When monoclinic ordered Sc0.875In0.125N (C2/m) ((010) biaxial strain, ε = +1%) is calculated with PBE (remark: doubtful), the electron effective mass is 0.28 m₀.
We ran PBE on orthorhombic Er3Fe4Ge4 (erbium iron germanide) (Immm) and found that its V/N is 17 Å³ per atom.